Relaxed structures from a DFT study of As on In's site at the In core of the 30° Shockley partial in InP (F-43m)

They can include metastable forms and reference structures, such as a clean host or a free molecule. Learned potentials proposed many of the starting structures, and made any amorphous part.

The defect in the perfect supercell (AsIn287P288, charge +1, net moment 1 μB), relaxed in r2SCAN:
576
Lattice="21.7031 -20.4618 0 21.7031 20.4618 0 0 0 16.707" pbc="T T T"
P 21.704 -17.902 0
In 24.117 -17.05 0
P 16.881 -14.497 -0.001
P 24.117 -14.492 -0.001
In 19.292 -13.642 0
In 26.528 -13.641 0
P 12.058 -11.086 0
P 19.293 -11.084 0
P 26.531 -11.081 -0.001
In 14.469 -10.232 0
In 21.703 -10.23 0
In 28.941 -10.232 0.002
P 14.469 -7.675 0
P 21.706 -7.673 0
In 9.646 -6.822 0
In 16.88 -6.821 0
In 24.116 -6.819 0
In 31.364 -6.801 0.021
P 9.646 -4.265 0
P 16.88 -4.263 0
P 24.112 -4.262 0
P 31.338 -4.256 -0.001
P 38.59 -4.256 0.01
In 4.826 -3.411 0
In 12.058 -3.412 0
In 19.29 -3.409 0
In 26.519 -3.406 0.001
In 33.748 -3.434 0.02
P 4.824 -0.853 0
P 12.057 -0.854 0
P 19.29 -0.851 0
P 26.523 -0.851 0
P 40.995 -0.85 0
In 0.004 0.003 0
In 7.235 -0.001 0
In 14.468 -0.003 0
In 21.701 0.001 0
In 28.931 0.004 0.001
In 36.174 -0.003 0.002
P 7.234 2.558 0
P 14.468 2.557 0
P 21.702 2.559 0.001
P 28.936 2.559 0
P 36.172 2.551 -0.002
In 9.645 3.407 0
In 16.879 3.409 0.001
In 24.113 3.411 0
In 31.349 3.408 -0.001
In 38.584 3.409 0
P 9.644 5.968 0
P 16.88 5.97 0.001
P 24.114 5.969 0.001
P 31.35 5.964 0
In 12.056 6.807 0.001
In 19.294 6.816 0
In 26.526 6.821 0
In 33.761 6.819 0
P 12.053 9.373 0.008
P 19.295 9.377 0.002
P 26.526 9.378 0.001
In 21.709 10.23 0
In 28.939 10.229 0
P 21.703 12.788 0.002
P 28.937 12.787 0
In 24.117 13.642 0.001
P 24.116 16.199 0
In 19.307 17.059 0.001
In 20.5 -17.049 2.089
P 20.499 -14.492 2.088
P 27.73 -14.496 2.089
In 15.676 -13.642 2.088
In 22.911 -13.64 2.088
P 15.676 -11.085 2.088
P 22.912 -11.082 2.087
P 30.139 -11.087 2.091
In 10.853 -10.233 2.088
In 18.087 -10.231 2.088
In 25.322 -10.23 2.087
P 10.851 -7.675 2.089
P 18.088 -7.674 2.088
P 25.331 -7.672 2.084
P 32.551 -7.681 2.096
In 13.264 -6.822 2.089
In 20.498 -6.82 2.088
In 27.742 -6.819 2.083
In 34.941 -6.802 2.094
P 6.029 -4.265 2.089
P 13.263 -4.264 2.089
P 20.496 -4.262 2.089
P 27.73 -4.263 2.087
P 34.973 -4.256 2.097
In 8.441 -3.412 2.088
In 15.674 -3.412 2.089
In 22.906 -3.409 2.089
In 30.133 -3.403 2.097
In 37.386 -3.398 2.099
P 1.206 -0.853 2.088
P 8.44 -0.854 2.088
P 15.674 -0.853 2.089
P 22.907 -0.851 2.089
P 30.143 -0.851 2.087
P 37.381 -0.847 2.091
In 3.619 -0.001 2.088
In 10.851 -0.002 2.088
In 18.084 0.001 2.089
In 25.317 0.002 2.09
In 32.558 -0.011 2.082
In 39.795 0.006 2.091
P 32.559 2.546 2.083
P 3.617 2.557 2.088
P 10.851 2.558 2.088
P 18.085 2.56 2.09
P 25.319 2.559 2.089
P 39.791 2.56 2.089
In 6.028 3.408 2.089
In 13.263 3.407 2.088
In 20.497 3.41 2.089
In 27.73 3.412 2.089
In 34.967 3.409 2.087
P 13.262 5.968 2.09
P 20.497 5.969 2.09
P 27.731 5.969 2.089
P 34.967 5.965 2.087
In 8.437 6.814 2.091
In 15.669 6.83 2.082
In 22.91 6.82 2.089
In 30.144 6.819 2.088
P 15.665 9.4 2.077
P 22.909 9.378 2.09
P 30.144 9.376 2.089
In 10.843 10.22 2.099
In 18.086 10.231 2.084
In 25.322 10.231 2.089
P 18.065 12.79 2.078
P 25.319 12.788 2.09
In 20.489 13.643 2.083
In 27.733 13.64 2.089
P 20.498 16.199 2.09
In 22.913 17.052 2.089
P 21.704 -17.903 4.177
In 24.116 -17.051 4.177
P 16.882 -14.493 4.177
P 24.114 -14.494 4.177
In 19.294 -13.639 4.177
In 26.525 -13.643 4.177
P 12.059 -11.086 4.176
P 19.294 -11.083 4.176
P 26.524 -11.085 4.177
In 14.47 -10.232 4.177
In 21.704 -10.23 4.176
In 28.933 -10.234 4.179
P 14.47 -7.674 4.177
P 21.708 -7.672 4.175
P 28.937 -7.675 4.177
In 9.646 -6.823 4.177
In 16.882 -6.821 4.177
In 24.119 -6.82 4.173
In 31.341 -6.818 4.186
P 9.646 -4.265 4.177
P 16.88 -4.263 4.177
P 24.114 -4.263 4.176
P 31.348 -4.262 4.178
P 38.587 -4.26 4.18
In 4.824 -3.412 4.177
In 12.057 -3.412 4.177
In 19.29 -3.409 4.178
In 26.522 -3.409 4.177
In 33.755 -3.403 4.186
P 4.822 -0.854 4.177
P 12.057 -0.854 4.177
P 26.526 -0.852 4.176
P 33.763 -0.851 4.177
P 40.997 -0.85 4.178
P 19.29 -0.85 4.178
In 0.004 0.003 4.177
In 7.235 -0.003 4.177
In 14.468 -0.002 4.177
In 21.701 0.001 4.178
In 28.935 0.003 4.177
In 36.173 0.006 4.179
P 7.233 2.556 4.177
P 14.468 2.558 4.177
P 21.702 2.559 4.178
P 28.938 2.558 4.176
P 36.174 2.56 4.177
In 9.644 3.405 4.177
In 16.877 3.416 4.175
In 24.113 3.411 4.178
In 31.351 3.406 4.173
In 38.586 3.414 4.177
P 9.644 5.965 4.178
P 16.874 5.979 4.172
P 24.114 5.969 4.178
P 31.352 5.963 4.175
In 12.054 6.813 4.178
In 19.289 6.822 4.176
In 26.526 6.821 4.178
In 33.762 6.82 4.176
P 12.056 9.374 4.18
P 19.286 9.382 4.175
P 26.525 9.378 4.178
In 14.463 10.23 4.177
In 21.701 10.232 4.176
In 28.939 10.228 4.178
P 14.467 12.79 4.164
P 21.692 12.79 4.173
P 28.936 12.786 4.178
In 16.879 13.647 4.177
In 24.109 13.641 4.175
P 24.114 16.198 4.177
In 19.298 17.057 4.178
In 20.5 -17.049 6.265
P 20.498 -14.493 6.265
P 27.73 -14.496 6.265
In 15.677 -13.64 6.265
In 22.909 -13.641 6.265
P 15.677 -11.083 6.265
P 22.909 -11.083 6.265
P 30.141 -11.087 6.265
In 10.853 -10.233 6.265
In 18.088 -10.23 6.265
In 25.318 -10.232 6.265
P 10.852 -7.676 6.265
P 18.09 -7.673 6.265
P 25.32 -7.674 6.265
P 32.556 -7.677 6.265
In 13.264 -6.822 6.265
In 20.501 -6.82 6.265
In 27.727 -6.819 6.265
In 34.963 -6.818 6.265
P 6.028 -4.265 6.265
P 13.263 -4.264 6.265
P 20.497 -4.262 6.265
P 27.73 -4.263 6.265
P 34.97 -4.263 6.265
In 8.44 -3.413 6.265
In 15.674 -3.411 6.265
In 22.907 -3.41 6.265
In 30.137 -3.406 6.265
In 37.38 -3.403 6.265
P 1.207 -0.852 6.265
P 8.439 -0.855 6.265
P 15.674 -0.852 6.265
P 22.909 -0.852 6.265
P 30.143 -0.851 6.265
P 37.38 -0.849 6.265
In 3.619 -0.001 6.265
In 10.851 -0.004 6.265
In 18.083 0.005 6.265
In 25.319 0.001 6.265
In 32.553 0.004 6.265
In 39.793 0.005 6.265
P 3.617 2.557 6.265
P 10.85 2.555 6.265
P 18.081 2.566 6.265
P 25.321 2.558 6.265
P 32.557 2.558 6.265
P 39.791 2.56 6.265
In 6.028 3.407 6.265
In 13.261 3.406 6.265
In 20.495 3.413 6.265
In 27.732 3.411 6.265
In 34.967 3.414 6.265
P 13.262 5.966 6.265
P 20.493 5.972 6.265
P 27.733 5.968 6.265
P 34.968 5.969 6.265
In 8.437 6.816 6.265
In 15.671 6.822 6.265
In 22.907 6.822 6.265
In 30.146 6.815 6.265
P 15.67 9.383 6.265
P 22.904 9.381 6.265
P 30.145 9.373 6.265
In 10.845 10.226 6.265
In 18.084 10.232 6.265
In 25.318 10.231 6.265
P 18.08 12.79 6.265
P 25.312 12.789 6.266
In 20.495 13.644 6.265
In 27.728 13.639 6.265
P 20.499 16.2 6.265
In 22.913 17.053 6.265
In 31.341 -6.817 8.343
P 38.587 -4.26 8.35
In 33.755 -3.403 8.343
P 21.704 -17.903 8.354
In 24.116 -17.051 8.354
P 16.882 -14.492 8.354
P 24.114 -14.494 8.354
In 19.294 -13.639 8.354
In 26.525 -13.643 8.353
P 12.059 -11.086 8.354
P 19.294 -11.083 8.354
P 26.524 -11.085 8.353
In 14.47 -10.232 8.354
In 21.704 -10.23 8.354
In 28.932 -10.233 8.351
P 14.47 -7.674 8.354
P 21.708 -7.672 8.355
P 28.937 -7.675 8.353
In 9.646 -6.823 8.353
In 16.882 -6.821 8.353
In 24.119 -6.82 8.357
P 9.646 -4.265 8.354
P 16.88 -4.263 8.353
P 24.114 -4.263 8.354
P 31.348 -4.262 8.352
In 4.824 -3.412 8.354
In 12.057 -3.412 8.354
In 19.29 -3.409 8.353
In 26.522 -3.409 8.353
P 4.822 -0.854 8.354
P 12.057 -0.854 8.354
P 26.526 -0.852 8.354
P 33.763 -0.851 8.353
P 40.997 -0.85 8.353
P 19.29 -0.85 8.352
In 0.004 0.003 8.353
In 7.235 -0.003 8.354
In 14.468 -0.002 8.354
In 21.701 0.001 8.352
In 28.935 0.003 8.353
In 36.173 0.006 8.351
P 7.233 2.556 8.354
P 14.468 2.558 8.354
P 21.702 2.559 8.352
P 28.938 2.558 8.354
P 36.174 2.56 8.353
In 9.644 3.405 8.353
In 16.877 3.416 8.355
In 24.113 3.411 8.352
In 31.351 3.406 8.357
In 38.586 3.414 8.353
P 9.644 5.965 8.353
P 16.874 5.979 8.358
P 24.114 5.969 8.352
P 31.352 5.963 8.355
In 12.054 6.813 8.352
In 19.289 6.822 8.355
In 26.526 6.821 8.353
In 33.762 6.82 8.354
P 12.056 9.374 8.35
P 19.286 9.382 8.355
P 26.525 9.378 8.352
In 14.463 10.23 8.353
In 21.701 10.232 8.355
In 28.939 10.228 8.353
P 14.467 12.79 8.366
P 21.692 12.79 8.358
P 28.936 12.786 8.352
In 16.879 13.647 8.353
In 24.109 13.641 8.356
P 24.114 16.198 8.354
In 19.297 17.057 8.352
In 20.5 -17.049 10.442
P 20.499 -14.492 10.442
P 27.73 -14.496 10.442
In 15.676 -13.642 10.443
In 22.911 -13.64 10.442
P 15.676 -11.085 10.442
P 22.912 -11.082 10.443
P 30.139 -11.087 10.439
In 10.853 -10.233 10.442
In 18.087 -10.231 10.442
In 25.322 -10.23 10.443
P 10.852 -7.675 10.442
P 18.087 -7.674 10.442
P 25.33 -7.672 10.446
P 32.55 -7.681 10.433
In 13.264 -6.822 10.442
In 20.498 -6.82 10.442
In 27.741 -6.819 10.446
In 34.941 -6.802 10.435
P 6.029 -4.265 10.442
P 13.263 -4.264 10.442
P 20.496 -4.262 10.441
P 27.73 -4.263 10.443
P 34.973 -4.256 10.432
In 8.441 -3.412 10.442
In 15.674 -3.412 10.442
In 22.906 -3.409 10.441
In 30.133 -3.403 10.432
In 37.385 -3.398 10.43
P 1.205 -0.853 10.442
P 8.44 -0.854 10.442
P 15.674 -0.853 10.442
P 22.907 -0.851 10.441
P 30.143 -0.851 10.443
P 37.381 -0.847 10.439
In 3.619 -0.001 10.442
In 10.851 -0.002 10.442
In 18.084 0.001 10.441
In 25.317 0.002 10.44
In 32.558 -0.011 10.447
In 39.795 0.006 10.44
P 32.559 2.546 10.447
P 3.617 2.557 10.442
P 10.851 2.558 10.442
P 18.085 2.56 10.441
P 25.319 2.559 10.441
P 39.791 2.56 10.442
In 6.028 3.407 10.442
In 13.263 3.407 10.442
In 20.497 3.41 10.441
In 27.73 3.412 10.441
In 34.967 3.409 10.443
P 13.263 5.968 10.441
P 20.497 5.969 10.44
P 27.731 5.969 10.441
P 34.967 5.965 10.443
In 8.437 6.814 10.44
In 15.669 6.83 10.448
In 22.91 6.82 10.441
In 30.144 6.819 10.442
P 22.909 9.378 10.44
P 30.144 9.376 10.442
In 10.843 10.22 10.431
In 18.086 10.231 10.446
In 25.322 10.23 10.441
P 25.319 12.788 10.441
In 20.488 13.643 10.448
In 27.733 13.64 10.441
P 20.498 16.199 10.44
In 22.913 17.052 10.442
P 15.665 9.401 10.454
P 18.063 12.79 10.453
P 21.704 -17.903 12.531
In 24.117 -17.05 12.531
P 16.881 -14.497 12.531
P 24.117 -14.492 12.531
In 19.292 -13.642 12.531
In 26.528 -13.641 12.53
P 12.058 -11.086 12.53
P 19.293 -11.084 12.531
P 26.531 -11.081 12.532
In 14.469 -10.232 12.53
In 21.703 -10.23 12.531
In 28.94 -10.232 12.528
P 14.469 -7.675 12.53
P 21.706 -7.673 12.531
P 28.96 -7.673 12.542
In 9.646 -6.822 12.53
In 16.88 -6.821 12.53
In 24.116 -6.819 12.53
In 31.363 -6.801 12.508
P 9.646 -4.265 12.53
P 16.88 -4.263 12.53
P 24.112 -4.262 12.53
P 31.338 -4.255 12.53
P 38.589 -4.256 12.52
In 4.826 -3.411 12.53
In 12.058 -3.412 12.53
In 19.29 -3.409 12.53
In 26.519 -3.406 12.528
In 33.748 -3.434 12.509
P 4.823 -0.853 12.53
P 12.057 -0.854 12.53
P 19.29 -0.851 12.53
P 26.523 -0.851 12.53
P 33.769 -0.878 12.543
P 40.995 -0.85 12.53
In 0.004 0.003 12.531
In 7.235 -0.001 12.531
In 14.468 -0.003 12.53
In 21.701 0.001 12.53
In 28.931 0.004 12.528
In 36.174 -0.003 12.528
P 7.234 2.558 12.53
P 14.468 2.557 12.53
P 21.702 2.559 12.53
P 28.936 2.559 12.53
P 36.172 2.551 12.532
In 9.645 3.407 12.531
In 16.879 3.409 12.529
In 24.113 3.411 12.53
In 31.349 3.408 12.531
In 38.584 3.409 12.53
P 9.644 5.968 12.53
P 16.88 5.97 12.528
P 24.114 5.969 12.53
P 31.35 5.964 12.531
In 12.056 6.806 12.529
In 19.295 6.816 12.53
In 26.526 6.821 12.53
In 33.761 6.819 12.531
P 12.052 9.373 12.522
P 19.295 9.376 12.528
P 26.526 9.378 12.53
In 21.709 10.23 12.53
In 28.939 10.229 12.53
P 21.703 12.788 12.528
P 28.937 12.787 12.53
In 24.117 13.642 12.529
P 24.115 16.199 12.53
In 19.306 17.059 12.528
In 14.454 10.217 12.553
P 14.431 12.819 12.587
In 16.891 13.66 12.552
In 20.495 -17.055 14.619
P 20.497 -14.498 14.619
P 27.74 -14.485 14.619
In 15.675 -13.642 14.619
In 22.908 -13.642 14.619
P 15.675 -11.085 14.619
P 22.91 -11.084 14.619
P 30.161 -11.062 14.618
In 10.852 -10.233 14.619
In 18.086 -10.231 14.619
In 25.32 -10.231 14.619
P 10.852 -7.675 14.619
P 18.087 -7.674 14.619
P 25.326 -7.673 14.619
P 32.633 -7.64 14.617
In 13.263 -6.822 14.619
In 20.498 -6.82 14.619
In 27.733 -6.816 14.618
As 34.967 -6.822 14.617
P 34.966 -4.355 14.618
P 6.029 -4.264 14.619
P 13.263 -4.264 14.619
P 20.496 -4.262 14.619
P 27.725 -4.261 14.618
In 8.441 -3.412 14.619
In 15.674 -3.412 14.619
In 22.905 -3.409 14.619
In 30.127 -3.399 14.618
In 37.405 -3.433 14.618
P 1.208 -0.85 14.619
P 8.44 -0.854 14.619
P 15.674 -0.853 14.619
P 22.907 -0.851 14.619
P 37.363 -0.877 14.618
P 30.139 -0.848 14.618
In 3.622 0.003 14.619
In 10.852 -0.003 14.619
In 18.084 0 14.619
In 25.316 0.002 14.618
In 32.551 -0.004 14.618
In 39.784 -0.01 14.619
P 39.784 2.547 14.619
P 3.621 2.562 14.619
P 10.851 2.557 14.619
P 18.084 2.56 14.619
P 25.319 2.559 14.619
P 32.557 2.55 14.618
In 6.033 3.415 14.619
In 13.263 3.404 14.619
In 20.497 3.409 14.619
In 27.73 3.412 14.619
In 34.967 3.409 14.619
P 13.263 5.966 14.619
P 20.498 5.968 14.619
P 27.731 5.968 14.619
P 34.967 5.964 14.619
In 8.448 6.83 14.619
In 15.676 6.808 14.618
In 22.911 6.819 14.619
In 30.144 6.819 14.619
P 15.684 9.375 14.619
P 22.91 9.378 14.619
P 30.144 9.376 14.619
In 10.88 10.219 14.618
In 18.1 10.223 14.618
In 25.323 10.231 14.619
P 18.095 12.783 14.618
P 25.319 12.788 14.619
In 20.512 13.645 14.619
In 27.733 13.64 14.619
P 20.501 16.201 14.618
In 22.916 17.055 14.619
P 28.961 -7.673 16.695
P 33.769 -0.878 16.694
In 14.455 10.218 16.685
P 14.433 12.819 16.65
In 16.893 13.66 16.686
